Calculated properties

## Rh2Si (Pnma), interstitial H
r²SCAN results
H–host binding energy for a single guest atom: -0.71 eV
volume change on inserting one H atom: 3.5 Å³
ΔM$_{tot}$ of the cell on adding one H atom: 0.00 μ_B

## Ho4Pd10In21 (C2/m), interstitial H
r²SCAN results
remark: 4f moments left out
H–host binding energy for a single guest atom: -0.37 eV
volume change on inserting one H atom: 3.5 Å³
ΔM$_{tot}$ of the cell on adding one H atom: 0.00 μ_B

## TiNb$_{2}$Mo (Immm, no. 71), interstitial H
r²SCAN results
H–host binding energy for a single guest atom: 0.49 eV
volume change on inserting one H atom: 2.3 Å³
ΔM$_{tot}$ of the cell on adding one H atom: 0.00 μ_B

## perovskite YRuO$_{3}$, interstitial H
r²SCAN results
H–host binding energy for a single guest atom: -0.97 eV
volume change on inserting one H atom: 2.9 Å³
ΔM$_{tot}$ of the cell on adding one H atom: 1 μ_B

## Sr$_{2}$Pt$_{8}$As (Amm2, no. 38), interstitial H
r²SCAN results
remark: in a cell of 22 atoms
H–host binding energy for a single guest atom: -0.10 eV
volume change on inserting one H atom: 3.4 Å³

## La$_{3}$Pd$_{20}$Si$_{6}$ (Fm$\bar{3}$m, no. 225), interstitial H
r²SCAN results
H–host binding energy for a single guest atom: -0.07 eV
volume change on inserting one H atom: 3.0 Å³
ΔM$_{tot}$ of the cell on adding one H atom: 0.00 μ_B

## La$_{12}$Ni$_{6}$Au (Im$\bar{3}$, no. 204), interstitial H
r²SCAN results
H–host binding energy for a single guest atom: 0.87 eV
volume change on inserting one H atom: 2.4 Å³
ΔM$_{tot}$ of the cell on adding one H atom: 0.00 μ_B

## NaLi$_{2}$In$_{6}$ (Immm, no. 71), interstitial H
r²SCAN results
H–host binding energy for a single guest atom: -0.26 eV
volume change on inserting one H atom: 14.4 Å³
ΔM$_{tot}$ of the cell on adding one H atom: 0.00 μ_B

## BaMg8Al4 (I4/mmm), interstitial H
r²SCAN results
H–host binding energy for a single guest atom: 0.28 eV
volume change on inserting one H atom: -0.9 Å³
ΔM$_{tot}$ of the cell on adding one H atom: 0.00 μ_B

## Fe$_{5}$AlSi$_{4}$ (P4/mmm, no. 123), interstitial H
r²SCAN results
H–host binding energy for a single guest atom: -0.52 eV
volume change on inserting one H atom: 2.1 Å³
ΔM$_{tot}$ of the cell on adding one H atom: 0.00 μ_B

## zinc-blende GaBi (F$\bar{4}$3m, no. 216), interstitial H
r²SCAN+rVV10 results
H–host binding energy for a single guest atom: -1.00 eV
volume change on inserting one H atom: -4.3 Å³

## Zr$_{3}$Cu$_{4}$Ge$_{2}$ (P$\bar{6}$2m, no. 189), interstitial H
r²SCAN results
H–host binding energy for a single guest atom: 0.14 eV
volume change on inserting one H atom: 1.6 Å³
ΔM$_{tot}$ of the cell on adding one H atom: 0.00 μ_B